Calculated properties

Crystal & Symmetry & Method & Electron-phonon coupling strength \\
\hline
AlB2-type scandium diboride & P6/mmm & linear response in PBEsol & 0.30 \\
HfDyB$_4$ & P6/mmm & linear response in r2SCAN & 0.28 \\
Y$_4$N$_3$ & R-3m & linear response in r2SCAN & 0.20 \\
Tb$_2$SeS & R-3m & linear response in r2SCAN & 0.41 \\
Sc3ZrN4 & Cmmm & linear response in r2SCAN & 0.28 \\
Ga$_3$Cu$_7$Li$_2$ & I4/mmm & linear response in PBEsol & 0.37 \\
Ho$_5$S$_4$ & R-3m & linear response in r2SCAN & 0.60 \\
Sn$_3$Ba & P6$_3$/mmc & linear response in r2SCAN & 0.77 \\